[r²SCAN ΔSCF on r²SCAN+rVV10 geometries] bare β-Si3N4(0001), surface Si atom (bonded to 3 N, and to I of the adsorbate; 0.4 Å below the adsorbate-free surface's top heavy atom; one of 2 alike) beside intact adsorbed SiH2I2, coverage 0.67 per nm² (remark: its lab check passed, but had no case like this; the surface is metastable, as it has a lower form; at best metastable, as a reacted form is lower): binding energy E_b of the silicon 2p3/2 level with respect to the vacuum level of the surface without adsorbates (calibrated to one measured line) = 106.89 eV, Si 2p3/2 core-level shift with respect to the substrate line = 0.08 eV, initial-state contribution to the Si 2p3/2 core-level shift relative to the substrate peak = 0.29 eV, ΔBE_final(Si 2p3/2) vs. substrate peak = -0.21 eV
[r²SCAN (VASP)] CdSe (#186), I_Se at the (0001) I2 stacking fault, charge +1: Bader charge of I at the site nearest the fault plane = -0.5 e, d_min(I–Cd) at the site closest to the fault plane = 3.017 Å, off-center displacement of I at the site closest to the fault plane = 0.02 Å, Bader charge of I far from the fault = -0.5 e, distance from I to its nearest Cd neighbor in the bulk-like region far from the fault = 3.020 Å, off-center displacement of I far from the fault = 0.03 Å
[rev-vdW-DF2] outward diffusion of O at the Pd(111) surface, the most weakly bound atom of an adsorbed layer of 10.1 O atoms/nm² (6 per cell), with the others left on the surface, from its most stable site up to 2.15 Å deep to that on the surface (remark: not checked against measurements; a host atom moved far off its site; metastable, as a structure with a displaced host atom lies lower; the highest saddle may be that of a move along the surface; rough, as the saddle is mainly a motion of other atoms; the saddle leads to a state with another adatom moved): ZPE-corrected barrier minus uncorrected barrier = -0.05 eV, pre-exponential factor at 300 °C = 1.2e+13 s⁻¹
[r2SCAN] amorphous indium gallium zinc oxide with an atomic ratio of In:Ga:Zn = 2:3:1, O atom (bonded to 1 In and 2 Ga at 1.84 to 2.26 Å), defect-free, quenched sample 3 (remark: such values missed their lab check; a learned potential made the glass): ¹⁷O quadrupolar coupling constant C_Q = 6.33 MHz, η_Q = 0.42
[harmonic transition-state theory on optB88-vdW//rev-vdW-DF2] reaction Ru(Me-amd)2(CO)2* + O* → Ru(CH3NC(CH3)NCH2)(Me-amd)(CO)2* + OH* on Ru(0001), Me-amd: N,N'-dimethylacetamidinate (remark: the same calculation in rev-vdW-DF2 missed its lab check on barriers; the barrier may be far too high, as the path may not begin at the reactant's lowest pose): 200 °C forward rate constant per site at unit coverages, log10(k/s⁻¹) = -0.6, 300 °C forward rate constant per site at unit coverages, log10(k/s⁻¹) = 1.8, 400 °C forward rate constant per site at unit coverages, log10(k/s⁻¹) = 3.4, 300 °C reverse rate constant per site at unit coverages, log10(k/s⁻¹) = 4.0
[rev-vdW-DF2] Ni(CH2CHCH2)Cp adsorbed on Ni/Si-terminated NiSi(111) precovered with 1.7 CH2CHCH2 per nm², 1.16 nm² cell: Bader net charge Q_ads = -1.02 e, ΔWF on adsorption = 0.09 eV, highest harmonic vibrational frequency of the adsorbate = 3125 cm-1
[RPBE] isolated Pt adatom on the bare NiAl(110) surface (remark: the same calculation in r2SCAN+rVV10 missed its lab check on metal adatoms): atomic adsorption energy with respect to the isolated atom (negative means binding) = -4.727 eV
[r²SCAN+rVV10] polar orthorhombic (Pca21) Hf0.5Zr0.5O2 with Sr on 6.25% of the cation sites and Ta on 12.5% of the cation sites, stress-free, one quasi-random Hf13Zr13Ta4Sr2O64 cell: mean static k value at fixed strain = 26.1, static dielectric constant along the long a axis at fixed strain = 21.3, ε_22^S (static) = 29.5, static relative permittivity ε_r along the polar c-axis at constant strain = 27.5
[r2SCAN] Al7BN8 (#8), Gd_B, an ordered alloy: closest gadolinium–nitrogen distance, charge state +1 = 2.20 Å, off-center distance of the Gd dopant, charge state +1 = 0.12 Å, closest gadolinium–nitrogen distance, charge state 0 = 2.20 Å, off-center distance of the Gd dopant, charge state 0 = 0.17 Å
[HSE06 on r²SCAN geometries] amorphous gallium zinc oxide with an atomic Ga:Zn ratio of 5:1, Ga atom (neighbours O at 1.88, 1.92, 2.00, 2.01 and 2.03 Å; nearest metal Ga at 2.85 Å; 4.36 Å from the defect) at an O vacancy with two H 2.3 and 2.4 Å away (charge +1; as H2; the missing O was bonded to 3 Ga; the metals nearest to the vacant site are Ga at 1.7 Å, Ga at 2.6 Å, Ga at 2.8 Å, Ga at 2.9 Å and Ga at 3.4 Å) (remark: not checked against measurements; a learned potential made the glass; this method's Ga and In couplings were 30 to 70% too small in two measured radicals; the isotropic part lacks core polarization; this form is never the stable one in HSE06): ⁶⁹Ga isotropic hyperfine coupling constant = 67.5 MHz, smallest-magnitude principal value of the ⁶⁹Ga hyperfine tensor = 65.1 MHz, ⁶⁹Ga hyperfine coupling A_yy (intermediate-magnitude principal value) = 65.2 MHz, ⁶⁹Ga hyperfine principal value (largest in magnitude) = 72.3 MHz
[r²SCAN on HSE06 geometries] baddeleyite-type HfO2, nearest-neighbor Ta_Hf–Ca_Hf pair, charge -2, spin 1/2, about C1 symmetry, nucleus: Hf with 7 O at 2.05 to 2.24 Å, 3.41 Å from the atom with the most spin: spin density integrated over the atom's Voronoi cell = 0.010 electrons
[r²SCAN+rVV10] ferroelectric Pca2_1 Hf0.5Zr0.5O2(001) film sandwiched between Ta-terminated TaN(111) electrodes under short-circuit conditions, 8 cation planes thick, ordered alloy, rock-salt TaN strained to fit the film, abrupt single-domain model, polarization counted from cubic fluorite, with 1/2 O added and 1/2 H added for each outermost cation at its top interface, polarized away from the top interface (remark: not checked against measurements; an electrode reconstructed; an electrode reconstructed in the reference capacitor): change in the top electron barrier on going from the stoichiometric to the off-stoichiometric interface = -0.73 eV
[HSE06] AlGa7As8 (#216), Au_Al, an ordered alloy (remark: this charge state isn't settled): closest gold–arsenic distance, charge state +1 = 2.46 Å, off-center distance of the Au dopant, charge state +1 = 0.06 Å
[rev-vdW-DF2] reaction N2* → 2 N* on Al/Cu-terminated θ-CuAl2(101) (remark: this method missed its lab check): E_TS − E_IS, with the adsorbed reactant as initial state = 0.41 eV, E_TS − E(gas-phase reactant) = 0.33 eV
[HSE06-D3(BJ)//r²SCAN+rVV10 with a CCSD(T) cluster correction] Ge(111) with a full layer of H, one on each top Ge atom, etch step (*Ge)SiCl3 + H(g) → *Ge• + SiHCl3(g) (H• breaking the last Si-Ge back bond, from the Si side), 1.25 nm² cell (remark: not checked against measurements): reaction energy ΔE = E(separated products) − E(separated reactants) = -0.87 eV, energy of reaction from the isolated reactants to the adsorbed products, without desorption = -1.29 eV, product desorption energy = 0.42 eV
[LDA] wurtzite GaN with 8.33% Fe on the cation sublattice, stress-free, one quasi-random Ga44Fe4N48 cell, uniform polarization reversal through the layered hexagonal structure (remark: not checked against measurements; an electronic state is unsure): barrier height for polarization switching = 439.5 meV per formula unit, E_reversed − E_initial (dopants fixed in place) = 0.0 meV per formula unit
[HSE06 on r²SCAN geometries] amorphous indium gallium oxide with an atomic In:Ga ratio of 1:5, Ga atom (bonded to 4 O; to 5 O without the defect; 2.17 Å from the defect) at an O vacancy (charge 0; the missing O was bonded to 3 Ga; nearest metals Ga at 1.7 Å, Ga at 2.2 Å, Ga at 2.2 Å, Ga at 3.4 Å and Ga at 3.5 Å) (remark: such values missed their lab check; a learned potential made the glass; includes a lasting rearrangement of the glass): ⁷¹Ga quadrupole coupling constant (C_Q) = -19.0 MHz
[HISS + transition-state theory with a kT/h prefactor] oxygen vacancy near the interface of nitridation-treated SiO2 on the polar surfaces of 4H-SiC, 2.3 Å into the amorphous SiO2 from interface 1, the Si face, (0001), of 4H-SiC against nitrided SiO2, total charge +1, reaction: Si-H-Si → Si-Si + H on a nearby anion (remark: one path at one site in one model; a higher saddle may be missing; not checked against measurements): lg(k_f/s⁻¹), ZPE-corrected, at 125 °C = -25.0, lg(k_f/s⁻¹), ZPE-corrected, at 400 °C = -9.3
[binary-encounter-Bethe (BEB) theory on G0W0 levels//ωB97X-D3(BJ)] gaseous SnCl4(OH2), name: aquatetrachlorotin (remark: not checked against measurements): electron ionization (EI) cross-section peak energy = 70 eV
[PBEsol on rescaled r²SCAN geometries] Al2Au (#225), free-standing (110) nanofilm (thickness 0.21 nm), 1 atomic layer, 300 K, current along [001] (remark: not checked against measurements): ballistic conductance per unit width for a Fermi level shift of -0.2 eV = 3.40 G₀/nm, ballistic conductance per unit width for a Fermi level shift of -0.1 eV = 3.62 G₀/nm, ballistic conductance per unit width for a Fermi level shift of +0.1 eV = 3.49 G₀/nm, ballistic conductance per unit width for a Fermi level shift of +0.2 eV = 2.95 G₀/nm
[binary-encounter-Bethe (BEB) theory on G0W0 levels//ωB97X-D3(BJ)] gaseous SiH(SiH3)2, name: hydridobis(silyl)silicon (remark: not checked against measurements): electron ionization (EI) cross-section peak energy = 56 eV
[G₀W₀@r²SCAN + r²SCAN+rVV10 relaxation energies] rhombohedral Bi2Te3 (#166), Ni_Bi (remark: spin-orbit coupling matters here, and is left out; less sure for a partly filled d or f shell; a charge may not be stable; not converged with the cell's size; not checked against measurements): (+1/0) level relative to the valence band maximum = 0.18 eV
[collision theory for hard spheres 5 Å across] gas-phase abstraction NbH3Cp2 + Cl → NbH2Cp2 + HCl (remark: not checked against measurements; no saddle was found, and the real rate may be far lower; the pair may lose H2 instead): base-10 logarithm of an upper limit to the limiting high-pressure rate constant k_∞ in cm³ molecule⁻¹ s⁻¹ at 100 °C = -9.4, base-10 logarithm of an upper limit to the limiting high-pressure rate constant k_∞ in cm³ molecule⁻¹ s⁻¹ at 200 °C = -9.3, base-10 logarithm of an upper limit to the limiting high-pressure rate constant k_∞ in cm³ molecule⁻¹ s⁻¹ at 300 °C = -9.3, base-10 logarithm of an upper limit to the limiting high-pressure rate constant k_∞ in cm³ molecule⁻¹ s⁻¹ at 400 °C = -9.3
[HSE06] quartz (SiO2) (#154), nearest-neighbor Zr_Si–Al_Si pair, charge 0, spin 1/2, about C1 symmetry, nucleus: Si with 4 O at 1.60 to 1.62 Å, 4.78 Å from the atom with the most spin (remark: HSE06, which gave the structure, may spread the hole too far): spin density integrated over the atom's Voronoi cell = 0.000 electrons
[transition-state theory on RPBE//r²SCAN+rVV10] otherwise H-covered 3C-SiC(001)-2×1, reaction H(g) + NH2* → NH* + H2(g) (abstraction by a radical) at a surface Si atom, a neighbouring Si bears H, 1.52 nm² cell (remark: r2SCAN+rVV10 missed its lab check on barriers; an electron probably moves on adsorption; the surface has already gained unpaired spins): common logarithm of the rate constant in s⁻¹ for the adsorbed reactant to cross the barrier at 1100 °C = 11.5, common logarithm of the rate constant in s⁻¹ for the adsorbed reactant to cross the barrier at 1350 °C = 11.9
[r2SCAN] Ru(0001)/Ti(0001) coincidence interface with a solute Zn atom, one solute atom per 1.01 nm², matched at 16:13 surface cells, rotated by 13.9°, Ti strained by 2.2% and 2.2% (remark: this method missed its lab check; an idealized interface, with no sites tried inside the Ti; the conductor would break within itself first): Rice-Wang change in work of separation per solute atom, solute on the Ti fracture surface (negative if embrittling) = -0.03 eV, change in work of separation per unit area (solute on the Ti fracture surface) = 0.00 J/m^2
[PW6B95-D3(BJ)//ωB97X-D3(BJ)] reaction of ReCl5 with SiHCl3 to form Re(SiCl3)Cl4 and HCl in the gas phase (remark: not checked against measurements; strong spin-orbit coupling is left out): Δ‡H at 298 K (triplet PES, referenced to separated reactants) = 114.3 kJ mol⁻¹
[r2SCAN] amorphous indium zinc oxide with an atomic In:Zn ratio of 1:5, O atom (bonded to 4 Zn; 3.07 Å from the defect) at an O vacancy (charge 0; the missing O was bonded to 4 Zn; nearest metals Zn at 1.6 Å, Zn at 1.7 Å, Zn at 1.8 Å, Zn at 2.5 Å and In at 3.0 Å) (remark: such values missed their lab check; a learned potential made the glass; it may ionize in a larger cell): ¹⁷O quadrupolar coupling constant C_Q = 4.06 MHz, η_Q = 0.63
[r2SCAN] vacant N site near the interface of Si3N4 on both polar faces of GaN, 5.1 Å into the amorphous Si3N4 from interface 1, the Ga face, (0001), of GaN against Si3N4 (remark: one site in one model; one charge is only metastable; the glass itself may hold the carrier; includes a wider rearrangement of the stack; the carrier is trapped on other atoms nearby; the same calculation in HSE06 missed its lab check): (+2/+1) charge transition level above the VBM of GaN = 0.16 eV
[HSE06 on r²SCAN geometries] amorphous In-Ga-Zn oxide (In:Ga:Zn = 3:1:2), O atom (bonded to 3 In and 1 Zn; 3.16 Å from the defect) at an O vacancy holding two H (charge 0; as two H on metals; the missing O was bonded to 4 In; nearest metals In at 2.1 Å, In at 2.2 Å, In at 2.5 Å, In at 2.5 Å and Ga at 3.6 Å) (remark: such values missed their lab check; a learned potential made the glass): ¹⁷O quadrupolar coupling constant C_Q = -2.45 MHz
[PBEsol] adsorbate-free Mo(110), band of the symmetric Co-C stretch of CH bonded to two C and Co (one mode per cell) at the reacting site after the step CoCp(CO)2 → Co(C5H5)(CO)* + CO*, 1.1 nm² cell (remark: not checked against measurements; the product may have lower forms): IR band intensity per simulation cell (electric field along the surface normal) = 1.3 km/mol
[RPBE on rescaled r²SCAN geometries] HfAl3 (#139), freestanding [110]-oriented nanowire, 0.56 nm in diameter,, D022 structure, 8 atoms per repeat, as Al6Hf2, 300 K, current along the wire (remark: not checked against measurements; partly reconstructed from the ideal cut; functionals differ widely on its moments): ballistic conductance at E − E_F = -0.2 eV = 3.72 G₀, ballistic conductance at E − E_F = -0.1 eV = 3.03 G₀, ballistic conductance at E − E_F = +0.1 eV = 2.98 G₀, ballistic conductance at E − E_F = +0.2 eV = 2.55 G₀